| Formula | Symmetry | Case | Functional | Remark | Result |
|---|---|---|---|---|---|
| cubic gallium arsenide | - | complex formed by an As monovacancy and a Be substitutional on Ga, charge 0, Cs symmetry, atom: the defect's Be, with 3 As as neighbours | DFT-r2SCAN | - | on-site force constant along the stiffest axis (all other atoms fixed) 9.70 eV/Å²; on-site IFC (intermediate axis, other atoms fixed) 9.65 eV/Å²; smallest eigenvalue of the on-site force-constant matrix with all other atoms held fixed 2.80 eV/Å² |
| pristine platinum (111) substrate | - | reacted Si2Cl6 (split into Cl3Si (on Pt), Cl2Si (on Pt) and Cl (on Pt)), coverage 0.94 per nm² | r2SCAN on r2SCAN+rVV10 geometries | other products may be lower | WF after adsorption 5.70 eV |
| C on Si's site with added H near the interface of nitrided SiO2 on the polar faces of 4H-SiC | - | 5.8 Å into the 4H-SiC from interface 1, the Si face, (0001), of 4H-SiC against nitrided SiO2 | DFT-HSE06 | one site in one model; this method missed its lab check | C1̄3 isotropic hyperfine constant (A_iso) on the maximum-spin atom, charge state 0 97.3 MHz |
| bare bixbyite Y2O3(111) | - | C atom (in C2H5S; bonded to 3 H and C) of reacted EtSH (split into C2H5S (on Y) and H (on O)), coverage 0.52 per nm² | PBEsol ΔSCF on r2SCAN+rVV10 geometries | not checked against measurements; other products may be lower | C 1s core-level shift vs. C bonded to 3 H and C in gaseous EtSH -1.16 eV |
| pristine copper (100) substrate | - | C atom (bonded to H and 2 C, and to Cu of the surface; one of 5 alike) of intact adsorbed aniline, coverage 0.99 per nm² | r2SCAN on r2SCAN+rVV10 geometries | - | ground-state partial charge on C from Bader analysis -0.13 e; Bader charge of C with the core hole (hole charge included) -1.25 e; adsorbate's uptake of Bader electrons in response to core ionisation (overstates the charge transfer) 0.85; range of initial-state C 1s core-level shifts among like atoms (max − min) 0.17 eV |
| Ti2N | P42/mnm | Fe migration by the vacancy mechanism, on Ti's site, paired with a vacancy of Ti | optB86b-vdW on r2SCAN geometries | the same calculation in r2SCAN missed its lab check | diffusion activation energy at constant vacancy concentration 1.80 eV |
| C | Fd-3m | Al on C's site next to Ge on C's site, charge +1, atom: Ge with 3 C at 1.82 Å and 1 Al at 2.25 Å, part of the defect | PBEsol ΔSCF on r2SCAN geometries | such values missed their lab check; one k-point can split like atoms by about 0.3 eV | Ge 2p core-level shift with respect to Ge_C in the 0 charge state 1.11 eV |
| amorphous SnO2 | - | reaction Sn-O + HCl → Sn-Cl + H-O of one molecule with one Sn-O bond, at one 1.92 Å bond picked for a low transition state, with the attacked Sn bonded to 6 O, and the leaving O to 2 Sn at an angle of 140° to the bond | PBE0-D3(BJ) on r2SCAN+rVV10 geometries | a learned potential made the glass | calculated electronic gap of the cell at k = 0 before the gas molecule enters 3.02 eV |
| alpha-quartz SiO2 | P3221 | Mg on Si's site next to interstitial Li, net spin 1 μB at charge 0 and 0 μB at charge -1 | DD-r2SCAN | from an extrapolated curve; such barriers missed their lab check, and real ones can be far lower | classical barrier to hole trapping by the defect in charge state -1, from configuration-coordinate curves 1.04 eV |
| zinc-blende GeSi | - | Au substitutional on Si, ordered model, charge +1, no free-carrier scattering | PBEsol (partly with r2SCAN force constants) + T-matrix and Boltzmann transport | the same calculation in r2SCAN missed its lab check on dopants that give free carriers; rough, as it's largely extrapolated to long waves; rough, as its electronic state depends on the k-points; the real, disordered material conducts heat much less well; the force constants are rough | phonon heat conductivity for 1 × 10²¹ defects per cubic centimeter at 300 K 4.25 W/m·K |
| HZO | Pc | C substitutional on O, on the O site with 2 Hf + 2 Zr neighbours at a mean 2.19 Å, net spin 1 μB at charge +5 and 0 μB at charge +4 | HSE06 + one-dimensional multiphonon theory | it has rearranged away from the named sites; one charge is never the lowest (negative U); an unsure charge correction; a lower structure may be missing; the host also self-traps holes; the repulsion is overstated; such values missed their lab check badly, and real capture can be far faster | hole trapping cross-section at 300 K, direct multiphonon mechanism, trap charge +4 before capture 7.1e-21 cm²; hole trapping cross-section at 150 K, direct multiphonon mechanism, trap charge +4 before capture 1.1e-22 cm²; hole trapping cross-section at 450 K, direct multiphonon mechanism, trap charge +4 before capture 4.8e-20 cm²; C_p (300 K, direct multiphonon capture, defect charge q = +4 before capture) 5.3e-14 cm³/s; apparent activation energy E_σ for hole capture at charge +4, from the cross-section near 300 K 0.13 eV |
| a-InZnO (In:Zn = 1:2) | - | O atom (neighbours Zn at 1.98 Å (which has 4 O), Zn at 2.05 Å (4 O), Zn at 2.09 Å (5 O), In at 2.33 Å (5 O)), defect-free, quenched sample 5, 1 eV broadening, energy scale calibrated to ZnO's measured peak | LAK with a full core hole on r2SCAN geometries | such values missed their lab check; a learned potential made the glass | leading-edge position of the O K-edge XAS at σ_abs = 0.25 Mb 531.39 eV; O K-edge absorption centroid position in the 528–548 eV window 538.17 eV; E_peak (O K-edge XAS, peak 1 of 2) 532.9 eV; O K-edge XAS peak position (peak 2 of 2) 538.0 eV |